Computed values

compound, space group, theory, volume per atom [Å³ per atom]
Co4Pt3, "I4/mmm, tetragonal", r²SCAN, 12.9